First-principles data

1. InGaPSb [Cm], neutral Ga vacancy (next to 3 P and 1 Sb), 36-atom cell, from the pure elements: r²SCAN+D4+SOC (remark: doubtful: it includes the strain energy of another functional's geometry) formation energy E_f 3.3 eV
2. In3GaPSb3 [R3m], neutral Sb vacancy (next to 4 In), 32-atom cell, from the pure elements: r²SCAN formation energy E_f 2.4 eV
3. Lu2SnTe [I-42d]: HSE06 enthalpy of formation -0.6 eV/atom
4. tetragonal LaAgF4 [P4/mmm], (101)-oriented surface, 9.9-Å-thick slab: HISS calculated minimum direct band gap 5.754 eV
5. hexagonal Sc2GeN [P6_3/mmc], (11-20)-oriented surface, 8.0-Å-thick slab: r²SCAN specific surface energy 1.6 J m⁻²
6. rhombohedral Zr2ZnN [R-3m], Ti(Zr), 1 of 14 replaced: r²SCAN density of electronic states g(E) within roughly 0.4 eV on either side of the Fermi level 0.441 states/eV per atom
7. trigonal Cs3F2Cl [P-3m1], (10-10)-oriented surface, 11.4-Å-thick slab: HISS electron affinity 1.0 eV
8. cubic Au3Cu [Pm-3m], Al(Au), 1 of 24 replaced: r²SCAN unit-cell parameter a 4.004 Å, average bond length at the dopant site (12 nearest neighbors) 2.787 Å, relative variation of the volume per atom -0.578 %